- TaW5Mo2 (I4/mmm), neutral Mo-on-W antisite (next to 8 W), 32-atom cell: r2SCAN meta-GGA DOS within ~0.4 eV of E_F 0.413 states/eV per atom
- SnGe8Si3 (P3m1): DFT-LDA computed energy of the lowest unoccupied state relative to the highest occupied state 0.000 eV
- SrTi2Nb2O6 (P4/mmm), neutral titanium monovacancy (VTi), 44-atom supercell, referenced to the pure elements: DFT-LDA (remark: doubtful: it includes the strain energy of another functional's geometry) formation energy E_f 5.2 eV
- NbIr4Al5 (1 1 0) surface (P4/mmm), 8.4 Å thick film: SevenNet-l3i5 (machine-learned potential) surface energy 1.6 J m⁻²
- In3Te4 (R-3m), substitutional scandium on the indium site (ScIn) (site 1 of 2), 8.33% Sc doping: r2SCAN meta-GGA DOS within ~0.4 eV of E_F 0.278 states/eV per atom
- Ru2Al3 (I4/mmm), substitutional platinum on the aluminum site (PtAl) (next to 6 Al and 8 Ru), 6.67% Pt doping: optB88-vdW DOS within ~0.4 eV of E_F 0.272 states/eV per atom
- InGa4BAs6 (P-4m2), substitutional lead on the indium site (PbIn), 1 in every 4 substituted: r2SCAN+rVV10 computed energy of the lowest unoccupied state relative to the highest occupied state 0.000 eV
- InAl3As2P2 (Pmm2): OFR2 volume per atom 23 Å³ per atom
- KNaTeBr6 (P312): HSE06 hybrid DFT computed E_gap 3.3 eV
- LaPtAs (I41md), (110) surface, 7.4 Å film: HSE06 hybrid DFT computed direct gap E_g,dir 0.466 eV
- FeCoSi (P-62m), (10-10) surface, 10.1 Å film: HSE06 hybrid DFT (remark: doubtful: the run may have ended in a false, metastable or unconverged electronic or spin state) DOS within ~0.2 eV of E_F 0.216 states/eV per atom, degree of spin polarisation around E_F 40.43 %, largest on-site spin moment 2.947 Bohr magnetons
- ditantalum silicide (1 0 0) surface (I4/mcm), 15.3 Å thick film: HSE06 hybrid DFT (remark: doubtful: it includes the strain energy of another functional's geometry) surface energy 3.5 J m⁻²
- TaSn3S2Se6 (P2/m), 2D slab, 2-layer: rVV10 (remark: doubtful) E_vac − E_F 5.6 eV
- Sn3CuO4 (Amm2): rVV10 DOS within ~0.2 eV of E_F 0.195 states/eV per atom
- Sc2CoAl4Ge2 (I4/mmm): vdW-DF3-opt1 DOS within ~0.4 eV of E_F 0.312 states/eV per atom
- MgCdHg3Te5 (Cm), substitutional phosphorus on the tellurium site (PTe) (next to 3 Cd and 1 Hg), 1 in every 15 substituted: r2SCAN meta-GGA lattice parameter a 7.962 Å, lattice parameter b 4.598 Å, lattice parameter c 18.90 Å, average distance from the impurity site to the 4 nearest atoms 2.503 Å, per-atom volume change ΔV/V_0 -2.475 %